First-principles data

- a-InGaZnO<sub>4</sub> cooled at a rate of 270 × 10¹² K/s, In atom (with a share of the trapped electrons; neighbours O at 2.14, 2.20, 2.23 and 2.23 Å; nearest metal Zn at 2.58 Å; 1.97 Å from the defect) at an O vacancy holding one H (charge -1; as H on metal; the missing O was bonded to 1 In, 1 Ga and 1 Zn; nearest metals Zn at 1.6 Å, In at 2.0 Å, Ga at 2.5 Å, Zn at 3.1 Å and Zn at 3.5 Å): LAK on r2SCAN geometries (remark: such values missed their lab check, which had only other elements; a learned potential made the glass; it may ionize in a larger cell; metals trap two of the electrons, and in HSE06 such forms are almost never as stable as charge +1; includes a lasting rearrangement of the glass) nuclear quadrupole interaction constant C_Q(¹¹⁵In) 363 MHz, η<sub>Q</sub> 0.64